Computed values

We ran r2SCAN on CsHgZnF6 [Imma] and found that its plasma frequency is 1.43 eV, its RMS Fermi velocity is 2.21 ×10⁵ m/s, its product of electrical resistivity ρ and carrier mean free path λ is 58.5 ×10⁻¹⁶ Ω m², its minimum plasma energy ħω_p is 1.37 eV, its maximum plasma energy ħω_p is 1.52 eV and its ρ0λ along the best axis is 53.9 ×10⁻¹⁶ Ω m².
When orthorhombic Zn3Pr2Ge6 [Cmcm, #63] is calculated with r2SCAN, the plasma frequency is 2.86 eV, the RMS Fermi velocity is 5.36 ×10⁵ m/s, the product of electrical resistivity ρ and carrier mean free path λ is 35.7 ×10⁻¹⁶ Ω m², the minimum plasma energy ħω_p is 1.66 eV, the maximum plasma energy ħω_p is 3.40 eV and the ρ0λ along the best axis is 26.5 ×10⁻¹⁶ Ω m².
When rhombohedral PdCo8Hf3 [R3m, #160] is calculated with r2SCAN, the plasma frequency is 2.35 eV, the RMS Fermi velocity is 1.85 ×10⁵ m/s, the product of electrical resistivity ρ and carrier mean free path λ is 22.6 ×10⁻¹⁶ Ω m², the minimum plasma energy ħω_p is 2.21 eV, the maximum plasma energy ħω_p is 2.42 eV and the ρ0λ along the best axis is 22.0 ×10⁻¹⁶ Ω m².
We ran r2SCAN on tetragonal Ru9W2V [P4/mmm, #123] and found that its plasma frequency is 7.05 eV, its RMS Fermi velocity is 5.45 ×10⁵ m/s, its product of electrical resistivity ρ and carrier mean free path λ is 5.98 ×10⁻¹⁶ Ω m², its minimum plasma energy ħω_p is 6.56 eV, its maximum plasma energy ħω_p is 7.28 eV and its ρ0λ along the best axis is 5.53 ×10⁻¹⁶ Ω m².
When monoclinic Ag2Co3La8 [P2/m, #10] is calculated with r2SCAN, the plasma frequency is 1.94 eV, the RMS Fermi velocity is 2.22 ×10⁵ m/s, the product of electrical resistivity ρ and carrier mean free path λ is 31.4 ×10⁻¹⁶ Ω m², the minimum plasma energy ħω_p is 1.61 eV, the maximum plasma energy ħω_p is 2.35 eV and the ρ0λ along the best axis is 22.3 ×10⁻¹⁶ Ω m².
We ran r²SCAN+rVV10 on cubic Ag4Te3 [Fd-3m, #227] and found that its plasma frequency is 1.93 eV, its RMS Fermi velocity is 4.69 ×10⁵ m/s and its product of electrical resistivity ρ and carrier mean free path λ is 67.9 ×10⁻¹⁶ Ω m².
When rhombohedral Au3NiAs8 [R-3, #148] is calculated with r2SCAN, the plasma frequency is 4.67 eV, the RMS Fermi velocity is 6.29 ×10⁵ m/s, the product of electrical resistivity ρ and carrier mean free path λ is 14.7 ×10⁻¹⁶ Ω m², the minimum plasma energy ħω_p is 4.55 eV, the maximum plasma energy ħω_p is 4.73 eV and the ρ0λ along the best axis is 14.4 ×10⁻¹⁶ Ω m².
When tetragonal ordered Hf0.8Zr0.2Rh [P4/mmm, #123] is calculated with r2SCAN, the plasma frequency is 5.18 eV, the RMS Fermi velocity is 4.74 ×10⁵ m/s, the product of electrical resistivity ρ and carrier mean free path λ is 9.23 ×10⁻¹⁶ Ω m², the minimum plasma energy ħω_p is 2.96 eV, the maximum plasma energy ħω_p is 5.99 eV and the ρ0λ along the best axis is 7.01 ×10⁻¹⁶ Ω m².